DFT results

Ta2WSn in Ama2 by vdW-DF-cx (remark: doubtful: it includes the strain energy of another functional's geometry) => alloy formation enthalpy from the Pm-3n parent compounds W$_{3}$Sn and Ta$_{3}$Sn -78.36 meV/atom